Crystal, System, Functional, Remark, Quadrupole coupling C_Q of ²H [MHz], Field-gradient asymmetry η
amorphous InGaZnO4 (cooled at 270 K/ps), "H atom (of a hydroxyl; nearest O at 0.964 and 2.29 Å; its O has Ga at 2.06 Å (which has 5 O), Zn at 2.14 Å (5 O), In at 2.17 Å (6 O)) at interstitial H (charge +1; as a hydroxyl; nearest metals Ga at 2.3 Å, In at 2.5 Å, Ga at 2.5 Å, Zn at 2.6 Å and Ga at 2.7 Å)", LAK on r2SCAN geometries, "such values missed their lab check, which had only other elements; a learned potential made the glass", 0.307, 0.05